Calculated properties

solid Fe(C8H10O4)(CO)3 (C8H10O4 has SMILES C=C(C(=C)C(=O)OC)C(=O)OC), molecular crystal, space group P21/c, 4 formula units per primitive cell
functional: rev-vdW-DF2
remark: this method missed its lab check on differences between like compounds; probably too high, as the crystal has no thermal expansion or disorder
ΔS_subl (T = 298 K, P = 1 bar): 237 J/(mol K)

solid C12H37B2N5Si2 (SMILES CN(C)B(N[Si](C)(C)C)N(B(N(C)C)N(C)C)[Si](C)(C)C), 4 formula units per primitive cell of the P21/c molecular crystal
functional: rev-vdW-DF2
remark: this method missed its lab check on differences between like compounds; probably too high, as the crystal has no thermal expansion or disorder
ΔS_subl (T = 298 K, P = 1 bar): 242 J/(mol K)

solid Fe(C10H14O2)(CO)3 (C10H14O2 has SMILES CC(=O)OC1=CC(C)(C)CC=C1), 2 formula units per primitive cell of the P-1 molecular crystal
functional: rev-vdW-DF2
remark: this method missed its lab check on differences between like compounds; probably too high, as the crystal has no thermal expansion or disorder
ΔS_subl (T = 298 K, P = 1 bar): 230 J/(mol K)

sublimation 1/2 Fe2(C4H14NSi2)4(s) → FeC8H28N2Si4(g) (C4H14NSi2 has SMILES C[SiH](C)[N-][SiH](C)C), molecular solid, P-1, 1 f.u. per primitive cell
functional: rev-vdW-DF2
remark: this method missed its lab check on differences between like compounds; probably too high, as the crystal has no thermal expansion or disorder; the crystal's bond lengths may be wrong, to judge by measurements
ΔS_subl (T = 298 K, P = 1 bar): 314 J/(mol K)

the sublimation In2(C5H10N)2(Me)4(s) → In2(C5H10N)2(Me)4(g) (C5H10N has SMILES [NH-]C1CCCC1), molecular crystal, space group P21, hypothetical packing copied from the Al analogue
functional: rev-vdW-DF2
remark: this method missed its lab check on differences between like compounds; probably too high, as the crystal has no thermal expansion or disorder; the real compound may be bridged, and far less volatile
ΔS_subl (T = 298 K, P = 1 bar): 271 J/(mol K)